compound; case; method; remark; electric quadrupole coupling constant C_Q of the O-17 nucleus [MHz]
non-crystalline InGaZnO4 formed by cooling at 270 kelvin per picosecond; "O atom (bonded to 1 In and 3 Zn; 3.84 Å from the defect) at interstitial H (charge +1; as a hydroxyl; nearest metals Zn at 2.5 Å, Ga at 2.6 Å, In at 2.6 Å, Zn at 2.9 Å and In at 3.1 Å)"; HSE06 on r2SCAN geometries; "such values missed their lab check; a learned potential made the glass"; -2.05